According to r2SCAN+rVV10 shifted to the HSE06 gap, Cs2KCuCl6 (space group Fm-3m) has a static refractive index n(0) of 1.90, a high-frequency dielectric constant of 3.62, an index of refraction at 589 nm of 2.72, a direct optical absorption onset E_onset at 1 μm⁻¹ of 1.98 eV, a calculated excess of the optical onset over the energy gap of 0.09 eV and a direct optical absorption onset E_onset at 10 μm⁻¹ of 2.07 eV.

According to r2SCAN, CaVNiAs2 (space group I-4m2) has a modulus of rigidity of 25.3 GPa, a modulus of elasticity in tension of 68.0 GPa, a negative ratio of transverse to axial strain of 0.34, a density of 5.41 g/cc, a bulk modulus B of 68.9 GPa and a universal anisotropic index of 2.3.

At the r2SCAN+rVV10 level, C11H11CaNO7 (space group P-1) shows a B/G ratio of 2.11, a longitudinal sound velocity vL of 4.35 km/s, a shear wave velocity of 2.35 km/s, an average sound velocity of 2.62 km/s, a θ_Debye of 366 K and a glass limit of κ_lat of 1.1 W/m-K.

At the HSE06 level, Ti2N (space group P-3m1) shows a maximum absolute local magnetic moment on Ti (atomic-sphere integration) of 0.12 μB.

According to r2SCAN, YbNiGe2 (space group Immm) has a 5d-projected local density of states at the Fermi level per eV per ytterbium atom of 0.29, a 4f-projected local density of states at the Fermi level per eV per ytterbium atom of 1.32, a 3d-projected local density of states at the Fermi level per eV per nickel atom of 0.31, a 4s-projected local density of states at the Fermi level per eV per germanium atom of 0.026 and a 4p-projected local density of states at the Fermi level per eV per germanium atom of 0.22.

At the HSE06 level, LiSrVF6 (space group P-31c) shows a calculated Eg (direct) of 3.73 eV.

According to r2SCAN, Ho2Co2Al (space group Immm) has a 11 component of the elastic stiffness tensor in Voigt notation of 142 GPa, a 12 component of the elastic stiffness tensor in Voigt notation of 73.2 GPa, a 13 component of the elastic stiffness tensor in Voigt notation of 79.4 GPa, a 22 component of the elastic stiffness tensor in Voigt notation of 166 GPa, a 23 component of the elastic stiffness tensor in Voigt notation of 50.4 GPa and a 33 component of the elastic stiffness tensor in Voigt notation of 105 GPa.

According to r2SCAN+rVV10, PtIn6Bi2 (space group P-62m) has an electronic DOS at the Fermi energy of 0.42 per eV per atom.